DFT results

HSE06 gives Zn₂GeSiAs₄ (space group I4̄, #82) a computed band gap Eg of 1.44 eV.
MACE-MPA-0 (machine-learned potential) predicts that Cs₃AgO₂ (space group Ibam, #72) (remark: without LO-TO splitting) has a top zone-centre optical mode of 432 cm-1.
HSE03 gives In₃As₂ (space group P3̄m1, #164) a mean atomic volume of 26.6 Å³/atom.
HSE06 gives MnRh2Ti (space group Fm-3m) (remark: without LO-TO splitting) a top zone-centre optical mode of 251 cm-1.